Calculated properties

With optB88-vdW, we obtain for InRhTe2 (R-3m, #166) an electronic density of states near the Fermi level (within about 0.2 eV) of 0.605 states/eV per atom and a ⟨v_F⟩ of 4.407 10⁵ m/s.
Calculations on CuRh2Zn (I-4m2) with LAK yield an electronic density of states near the Fermi level (within about 0.2 eV) of 0.533 states/eV per atom, a ⟨v_F⟩ of 3.241 10⁵ m/s, a degree of spin polarisation around E_F of -28.39 % and a largest atomic spin magnetic moment of 0.656 μB.